Computed values

* atomic F on I-precovered Ru(0001) (5.9 I/nm²), simulation cell of 1.02 nm² in the surface plane: rev-vdW-DF2 minimum bond length from adsorbed-species fluorine to surface ruthenium 1.96 Å